Formula, Space group, Case, experiment, Functional, Remark, Result
fergusonite LuNbO4, -, "Fe dopant on a Nb site, 1 out of 4", -, PBEsol, -, total magnetization of the cell 3 μ_B; highest spin magnetic moment among all atomic sites 2.067 μ_B
ordered MnClBr0.5I0.5, Cm, -, -, r2SCAN+rVV10, -, calculated widest gap in the density of states around EF 2.083 eV; calculated ε(lowest unoccupied) − ε(highest occupied) 2.083 eV
RbNa4I5, C2/m, "(100) surface, 13.4 Å film", -, HISS+SOC, -, ionization energy 6.63 eV
ScPtZn intermetallic, Cmcm, "neutral native Pt interstitial, 36-atom cell, chemical potentials of the pure elements", -, HSE06, doubtful: it includes the strain energy of another functional's geometry, energy of formation 0.72 eV
alpha-GeSe, Pnma, "Fe dopant on a Ge site, 1 out of 16", -, r2SCAN+rVV10, doubtful: two programs disagree under rVV10, substitution energy E_sub 0.66 eV
TaWAu intermetallic, -, "film, in (100) orientation,, slab thickness of about 8 Å", -, r2SCAN, -, electron work function 4.26 eV
Y5RhPd4 intermetallic, P4/mmm, -, -, r2SCAN, -, density of states N(E) averaged over approximately EF ± 0.2 eV 0.556 states/eV per atom
Nb3W9S16Cl2Te6, P3, short dopant–dopant distance, -, HSE06+D3(BJ), -, density of states N(E) averaged over approximately EF ± 0.4 eV 0.222 states/eV per atom
Sc3Pt4In intermetallic, R-3m, -, -, PBEsol, -, density of states N(E) averaged over approximately EF ± 0.2 eV 0.489 states/eV per atom; G_VRH 36.28 GPa; Hill-averaged Young's modulus 100.8 GPa; elastic modulus C11 223.8 GPa; elastic modulus C12 132.8 GPa; elastic modulus C13 107.7 GPa
UBiTe (uranium bismuth telluride), P4/nmm, "(100) face, film 4.3 angstroms in thickness", -, PBEsol+D4, -, density of states N(E) averaged over approximately EF ± 0.2 eV 2.600 states/eV per atom; spin polarization P close to the Fermi level 94.96 %; highest spin magnetic moment among all atomic sites 2.484 μ_B
BaN3Cl, P21/m, "(010) surface, 8.9 Å film", -, HISS, -, calculated Eg (direct) 5.953 eV
Ni4AgAl5 intermetallic, P4/mmm, -, -, PBEsol, -, compression modulus 154 GPa
Mg2La3Ag, P4/mmm, "(110) surface, 11.0 Å film", -, HSEsol, doubtful: it includes the strain energy of another functional's geometry, surface energy σ 0.91 J m-2
Ta8Nb5, P-1, -, -, PBEsol, -, compression modulus 199 GPa
Ba3NiO4 (barium nickel oxide), R-3c, "Mn dopant on a Ni site, 1 out of 4", -, HSE06, -, calculated widest gap in the density of states around EF 2.687 eV; calculated ε(lowest unoccupied) − ε(highest occupied) 2.687 eV; total magnetization of the cell 11 μ_B; highest spin magnetic moment among all atomic sites 3.911 μ_B
Hg, P63/mmc, "(10-11) face, film 10.0 angstroms in thickness", "bulk Hg (solid): band gap = 0 eV (a metal, no gap)", PBEsol, -, calculated E_gap 0.00 eV
La4AgGa intermetallic, P4/mcc, "neutral Ga-on-La antisite, 24-atom simulation cell", -, PBEsol, -, density of states N(E) averaged over approximately EF ± 0.4 eV 1.194 states/eV per atom
Pt7SnSb2, I4/mmm, "(100) surface, 7.9 Å film", -, PBEsol, -, density of states N(E) averaged over approximately EF ± 0.2 eV 0.541 states/eV per atom
Nb3B4 (niobium boride), C2/m, "F dopant on a B site (9-fold site), 1 out of 20", -, r2SCAN+rVV10, -, substitution energy E_sub 0.64 eV
SrMg2Au intermetallic, Cmcm, "(110) face, film 12.3 angstroms in thickness", -, r2SCAN, -, electron work function 3.44 eV
Zr4PdAu intermetallic, P4/mmm, "(110) face, film 7.0 angstroms in thickness", -, vdW-DF3-opt2, doubtful: it includes the strain energy of another functional's geometry, surface energy σ 1.98 J m-2
Nb5AlSn2, C2/c, "Ta substituting for Nb (15-fold site), 1 in 20", -, r2SCAN, -, average of the 15 shortest interatomic distances from the doping site 3.128 Å; lattice volume change on a per-atom basis 0.019 %
CaAuSb (calcium gold antimonide), P63mc, "(10-10) face, film 4.0 angstroms in thickness", -, HSE06, doubtful: it includes the strain energy of another functional's geometry, surface energy σ 0.72 J m-2
HfZrPtS6 (hafnium zirconium platinum sulfide), P3m1, "neutral S-site vacancy (site 6 of 6), 36-atom cell, chemical potentials of the pure elements", -, r2SCAN+D3(BJ), -, energy of formation 4.13 eV
SrMg3SnN4 (strontium magnesium tin nitride), Cm, "neutral N-site vacancy (site 4 of 4), 27-atom simulation cell", -, MS0, -, total magnetization of the cell 1 μ_B; highest spin magnetic moment among all atomic sites 0.062 μ_B
chalcopyrite ZnGeP2, -, "Te dopant on a P site, 1 out of 16", "undoped ZnGeP2 (chalcopyrite, I-42d): band gap = 2.2 eV (298 K)", HSE06, doubtful: the cell isn't fully relaxed, calculated widest gap in the density of states around EF 1.686 eV; calculated ε(lowest unoccupied) − ε(highest occupied) 0.000 eV
Lu2V2SeO7, P1, close pair, -, r2SCAN, doubtful, energy change ΔE on forming the pair from isolated defects -1.417 eV
Ga2AlB5N8, R3m, -, -, PET-MAD-S 1.6 (machine-learned potential), -, elastic modulus C44 140.9 GPa; Hill-averaged Poisson ratio 0.244; Vickers hardness (empirical model) 26.28 GPa
Nb4O5 (niobium oxide), P42/nmc, "Zr dopant on a Nb site, 1 out of 16", -, AM05, -, density of states N(E) averaged over approximately EF ± 0.4 eV 0.325 states/eV per atom
Cs2SrMnBr6, P-3m1, "(10-10) surface, 6.7 Å film", -, HSE06, -, CBM depth below vacuum 1.45 eV
C15 NbCr2, -, "Al dopant on a Nb site, 1 out of 8", -, LDA, -, density of states N(E) averaged over approximately EF ± 0.4 eV 0.943 states/eV per atom
La2Pd5Ge2 (lanthanum palladium germanide), P4/mmm, "neutral Pd-site vacancy (12-fold site), 36-atom cell, chemical potentials of the pure elements", -, HSE06, doubtful: it includes the strain energy of another functional's geometry, energy of formation 1.45 eV